Simulation summary

ZrK2I4Cl2 [C2/m] was studied in r²SCAN+SOC, where its hole-band spin splitting equals 0.00 meV, its valence-band spin-splitting strength α_v equals 0.00 eV Å, its conduction-electron spin splitting equals 0.00 meV and its spin-splitting coefficient α for conduction electrons equals 0.00 eV Å.